We ran DD-RSH-CAM on a substitutional S impurity at the O site (S<sub>O</sub>) in monoclinic zirconium dioxide (at the 4e position, surrounded by 3 zirconium and 1 oxygen atoms averaging 2.21 Å away) and found that its S displacement from the ideal lattice site, charge state +4 is 1.97 Å.